First-principles data

| Compound | Symmetry | Method | Result |
|---|---|---|---|
| ZrPd2Pt5 | I4/mmm, No. 139 | r2SCAN meta-GGA | magnitude of e²qQ/h at the Pd site 19.0 MHz; highest ν_NQR(Pd) 5.69 MHz |
| Ba2Ga2Sn3 | C2/m, No. 12 | r2SCAN meta-GGA | Bader partial charge averaged over Ba sites 1.23 e; Bader partial charge averaged over Ga sites -0.35 e; Bader partial charge averaged over Sn sites -0.59 e |